Computed values

| compound | symmetry | system | method | remark | result |
|---|---|---|---|---|---|
| alpha-quartz silica | - | C–C defect pair (C<sub>O</sub>–C<sub>Si</sub>), charge -1, spin 1/2, about C1 symmetry, nucleus: O with 1 C at 1.41 Å and 1 Si at 1.62 Å, 2.45 Å from the atom with the most spin | r2SCAN on HSE06 geometries | this charge is never the stable one | quadrupole coupling eQVzz/h of ¹⁷O -9.70 MHz; net spin on the atom (in its Voronoi cell) 0.027 electrons |
| monoclinic hafnium oxide | P2<sub>1</sub>/c | Ti on the Hf site (Ti<sub>Hf</sub>), charge +1, spin 1/2, about C1 symmetry, nucleus: O with 3 Hf at 2.03 to 2.15 Å, 2.73 Å from the atom with the most spin | r2SCAN on HSE06 geometries | - | quadrupole coupling eQVzz/h of ¹⁷O 0.95 MHz; net spin on the atom (in its Voronoi cell) 0.057 electrons |
| alpha-alumina | R-3c | Cu interstitial defect (Cu<sub>i</sub>), charge +2, spin 1/2, about Ci symmetry, nucleus: O with 4 Al at 1.84 to 2.00 Å, 4.61 Å from the atom with the most spin, mean of 4 alike | r2SCAN on HSE06 geometries | - | quadrupole coupling eQVzz/h of ¹⁷O 2.31 MHz; net spin on the atom (in its Voronoi cell) 0.004 electrons |
| monoclinic InGaZnO$_4$ | #10 | Tc replacing Ga, Ga and Zn ordered in rows, charge +2, spin 1, about Cs symmetry, nucleus: O with 1 Tc at 1.83 Å, 1 Ga at 2.01 Å and 1 Zn at 2.11 Å, 1.83 Å from the atom with the most spin, mean of 2 alike | r2SCAN on HSE06 geometries | - | quadrupole coupling eQVzz/h of ¹⁷O 5.99 MHz; net spin on the atom (in its Voronoi cell) 0.105 electrons |
| rutile titanium dioxide | P4<sub>2</sub>/mnm | H–H defect pair (H<sub>i</sub>–H<sub>i</sub>), charge 0, spin 1, about C1 symmetry, nucleus: O with 3 Ti at 1.87 to 2.02 Å, 2.02 Å from the atom with the most spin, mean of 2 alike | r2SCAN on HSE06 geometries | the sign means little, as η is near 1 | quadrupole coupling eQVzz/h of ¹⁷O 1.15 MHz |
| hafnon (hafnium silicate) | - | antisite Si on the Hf sublattice (Si<sub>Hf</sub>), charge +1, spin 1/2, about C1 symmetry, nucleus: O with 1 Si at 1.63 Å and 2 Hf at 2.13 to 2.23 Å, 2.67 Å from the atom with the most spin | r2SCAN on HSE06 geometries | a lower, rearranged state exists | quadrupole coupling eQVzz/h of ¹⁷O -2.41 MHz; net spin on the atom (in its Voronoi cell) 0.047 electrons |
| zircon (ZrSiO<sub>4</sub>) | - | O vacancy defect (v<sub>O</sub>), charge -1, spin 1/2, about Cs symmetry, nucleus: O with 1 Si at 1.63 Å and 2 Zr at 2.14 to 2.26 Å, 3.98 Å from the atom with the most spin, mean of 2 alike | HSE06 | the sign means little, as η is near 1 | quadrupole coupling eQVzz/h of ¹⁷O -2.70 MHz; field-gradient asymmetry η 0.95 |
| ordered Hf<sub>0.5</sub>Zr<sub>0.5</sub>O<sub>2</sub> | Pc | H interstitial defect (H<sub>i</sub>), polar orthorhombic phase, Hf and Zr in alternate (001) planes, charge 0, spin 1/2, about C1 symmetry, nucleus: O with 2 Hf at 2.12 to 2.27 Å and 2 Zr at 2.14 to 2.22 Å, 2.22 Å from the atom with the most spin | r2SCAN on HSE06 geometries | this charge is never the stable one; the sign means little, as η is near 1 | quadrupole coupling eQVzz/h of ¹⁷O -1.14 MHz |
| sinoite (disilicon dinitride oxide) | - | P–H defect pair (P<sub>Si</sub>–H<sub>i</sub>), charge -1, spin 1/2, about C1 symmetry, nucleus: O with 1 P at 1.63 Å and 1 Si at 1.64 Å, 1.63 Å from the atom with the most spin | r2SCAN on HSE06 geometries | this charge is never the stable one | quadrupole coupling eQVzz/h of ¹⁷O -5.13 MHz; net spin on the atom (in its Voronoi cell) 0.060 electrons |
| monoclinic gallium oxide | - | F–N defect pair (F<sub>O</sub>–N<sub>O</sub>), charge +1, spin 1/2, on the O site with 3 Ga at a mean 1.91 Å and the O site with 3 Ga at a mean 1.87 Å, about C1 symmetry, nucleus: O with 3 Ga at 1.84 to 1.97 Å, 2.69 Å from the atom with the most spin | r2SCAN on HSE06 geometries | - | quadrupole coupling eQVzz/h of ¹⁷O 5.22 MHz; net spin on the atom (in its Voronoi cell) 0.060 electrons |
| baddeleyite (zirconia) | - | C on the O site (C<sub>O</sub>), charge +1, spin 1/2, on the O site with 3 Zr at a mean 2.09 Å, about C1 symmetry, nucleus: O with 3 Zr at 2.05 to 2.13 Å, 2.72 Å from the atom with the most spin | r2SCAN on HSE06 geometries | this charge is never the stable one | quadrupole coupling eQVzz/h of ¹⁷O 0.57 MHz; net spin on the atom (in its Voronoi cell) 0.042 electrons |
| magnesium oxide (MgO) | Fm-3m | B on the Mg site (B<sub>Mg</sub>), charge 0, spin 1/2, about C3v symmetry, nucleus: O with 6 Mg at 2.09 to 2.12 Å, 2.99 Å from the atom with the most spin | r2SCAN on HSE06 geometries | - | quadrupole coupling eQVzz/h of ¹⁷O 0.49 MHz; net spin on the atom (in its Voronoi cell) 0.002 electrons |